First-principles data

r2SCAN+rVV10 run on alpha-cristobalite SiO₂ (101) surface bearing 4.9 F per square nanometre, ligand transfer F* + Ga(CH3)3 → CH3* + GaF(CH3)2, which hands CH3 to a top Si atom (originally bonded to 3 O and 1 F), 1.63 nm² supercell finished: carbon-silicon distance in the transition-state geometry, for the bond that forms = 2.17 angstrom, gallium-fluorine distance in the transition-state geometry, for the bond that forms = 2.05 angstrom, gallium-carbon distance in the transition-state geometry, for the bond that breaks = 2.18 angstrom, fluorine-silicon distance in the transition-state geometry, for the bond that breaks = 1.70 angstrom, lower bound on the magnitude of the transition-state imaginary frequency = 78 cm⁻¹